Simulation summary

splitting of Si(OH)2F-OSi(OH)3 (model cluster for SiO2) at its Si–O bond by the OH⁻ anion together with the N(CH3)4⁺ cation in aqueous medium, explicit solvation by 3 extra waters, 1 molar etchant in preassociated form, associative channel by PBE0-D3(BJ)/SMD//B3LYP-D4 (remark: this method missed its lab check) -> effective activation Gibbs energy at 25 °C (maximum rise above the lowest preceding minimum, reactants included) 49.3 kJ mol⁻¹, log10 of the Eyring rate constant per bond (s⁻¹) at 25 °C and 1 M preassociated etchant 4.2
Ag impurity at the (11-21) symmetric tilt boundary with [1-100] tilt axis in hexagonal close-packed Ru, 1 solute atom per 0.84 nm² by r2SCAN (remark: not checked against measurements; the host has moments that may be an artifact) -> ΔE_seg,FS from substitutional bulk Ru, solute in as-cleaved position, negative if bound -2.46 eV
H atom transfer from adsorbed CH3CH2CH to the Al-terminated Al3Ti(110) surface, leaving CH3CH2C* by rev-vdW-DF2 -> transition-state C–H bond length for the bond being broken 1.64 angstrom, ν‡ (magnitude of the imaginary frequency, fixed slab) 754 cm^-1, q_ads(TS), net Bader charge -2.08 e, ZPE correction to Ea,fwd -0.15 eV
the Al vacancy on Al-terminated L12 Al3Lu(110), ideal cut, lowest-energy termination by r2SCAN (remark: not checked against measurements; a lower path may exist; this ideal face wouldn't be stable in equilibrium) -> hop-rate prefactor across [001] (Vineyard, harmonic approximation) 9.2 THz, size of the imaginary frequency along the reaction coordinate at the transition state, jump across [001] 4.2 THz